Simulation summary

Si(111) with a monolayer of Cl in on-top sites (one per top-layer Si), recoil ejection of Si from the surface, Si kicked along the outward surface normal with 14.1 eV, bonded by 4 Si-Si bonds, 2.83 Å beneath the topmost atom, 1.15 nm² supercell, T = 0 K, single trajectory by r²SCAN molecular dynamics → height gained by the silicon atom after 5.56 fs 0.54 Å, height gained by the silicon atom after 11.5 fs 1.07 Å, height gained by the silicon atom after 16.82 fs 1.52 Å, height gained by the silicon atom after 23.93 fs 2.05 Å, height gained by the silicon atom after 32.14 fs 2.59 Å, height gained by the silicon atom after 39.62 fs 3.04 Å